Simulation summary

formula & system & method & remark & result \\
\hline
intermediate in the aqueous oxidation of the Si-Si bond of SiH(OH)2-SiH3 (a cluster model of silicon) by peracetic acid & 3 further explicit waters, etchant at 1 mol/L, multistep oxidation; at this point: adduct & ωB97M-V/SMD//B3LYP-D4 & - & Si(central)–Si(leaving) Wiberg index 0.81; IAO charge on the central Si atom 1.28 e; IAO charge q(Si) of the leaving atom 0.29 e \\
zinc-blende GeSi & O interstitial complexed with a Ge vacancy, 0 charge state in the ordered alloy & r²SCAN & such values missed their lab check; one k-point can split like atoms by about 0.3 eV & initial-state chemical shift of the Ge 2p binding energy with respect to the defect-free host, averaged over 4 atoms located 3.6 Å from the center of the defect -0.15 eV; initial-state Ge 2p core-level binding energy shift relative to the pristine crystal, averaged over 2 atoms at 3.7 Å from the defect center (lower value of 2 inequivalent site types at that distance) 0.21 eV; Ge 2p BE(defective) − BE(pristine), initial state only, 2-atom mean for the higher-valued of 2 kinds of site at 3.7 Å from the defect centre 0.28 eV; initial-state Ge 2p BE shift vs. pristine bulk (one atom, 4.4 Å from defect center) -0.10 eV \\
amorphous In-Ga-O with In:Ga = 2:1 & O atom (bonded to 3 In at 2.05 to 2.12 Å), non-defective cell, melt-quench realization 2 & LAK on r2SCAN geometries & such values missed their lab check; a learned potential made the glass & ¹⁷O C_Q 4.74 MHz \\
electron-attachment-induced cleavage of vapor-phase GeH₂(OH) into neutral GeH(OH) and the atomic hydrogen anion & - & PBE0-D3(BJ)//ωB97X-D3(BJ) & not checked against measurements & thermodynamic threshold (T = 0 K) 1.23 eV \\